Simulation summary

Within r2SCAN+rVV10, orthorhombic CsK2AgS2 (Pnnm) is found to have a volume of 31.3 Å³/atom.